When the ionizing electron–PH(CF₃) collision producing PH + CF₃⁺ + 2e in the gas phase is calculated with ωB97M-V//ωB97X-D3(BJ) (remark: not checked against measurements), the thermodynamic energy threshold E_thr at 0 K is 11.85 eV.
We ran r²SCAN ΔSCF on r²SCAN+rVV10 geometries on an I atom (in I2Si; bonded to Si, and to Si of the surface; one of 2 alike) of reacted SiI4 (split into I2Si (on Si) and 2 × I (on Si)) on clean Si(100)-p(2×2) surface with asymmetric dimers (at a coverage of 0.85/nm²) (remark: its lab check passed, but had no case like this; other products may be lower) and found that its I 3d5/2 XPS binding energy referred to the vacuum level of the surface before adsorption and calibrated to a single measured peak is 625.13 eV.
When H abstraction from adsorbed AlH₃(N(CH₃)₃), giving AlH₂(N(CH₃)₃)* + H*, on Cu(111) is calculated with r²SCAN+rVV10//rev-vdW-DF2 (remark: this method puts whole depositions too far uphill), the reaction energy with each species adsorbed separately is -0.16 eV.
We ran HSE06 ΔSCF on r²SCAN+rVV10 geometries on a C atom (bonded to 3 H and C) of intact adsorbed acetic acid on aminated monoclinic HfO2(001), with 3.8 bridging NH2 and 3.8 bridging OH per nm² (coverage 0.95 per nm²) (remark: not checked against measurements; the surface is metastable, as it has a lower form; at best metastable, as a reacted form is lower; a bond of the surface opens) and found that its BE(C 1s) − BE(C 1s, C bonded to 3 H and C in AcOH gas) is -1.86 eV.
We ran PBEsol ΔSCF on r²SCAN+rVV10 geometries on an O atom (bonded to H and C, and to Zr of the surface; donating an H bond to O) of intact adsorbed acetylacetone (enol) on hydroxylated m-ZrO₂(-111) slab with 4.5 bridge-bonded OH per nm² of surface (at a coverage of 0.75/nm²) (remark: not checked against measurements; at best metastable, as a reacted form is lower; a bond of the surface opens) and found that its core-level O 1s binding-energy shift (relative to O bonded to H and C in gaseous Hacac) is -1.04 eV.
We ran RPBE//r²SCAN+rVV10 on the etch step HBr(g) → Br (on 3 Co) + H (on 3 Co) (HBr breaking its H-Br bond) on clean Co(0001) (surface unit cell of 0.84 nm²) (remark: not checked against measurements) and found that its E(product) − E(separated reactants) is -1.48 eV.
When CH₃CH(CH₃)O adsorbed on Si/Ti-terminated Ti₅Si₃(0001) (1.44 nm² surface supercell) is calculated with rev-vdW-DF2 (remark: not checked against measurements), the adlayer formation energy per adsorbate at 2.1 nm⁻², from CH₄(g), H₂O(g) and H₂(g) is -0.63 eV.
When chlorine abstraction from CpTiCl3* by AlH₃* yielding CpTiCl2* and AlH₃Cl* on the Al-terminated (110) surface of Al₃Ti is calculated with RPBE//rev-vdW-DF2 (remark: this method puts whole depositions too far uphill), the reaction energy with each species adsorbed separately is -0.53 eV.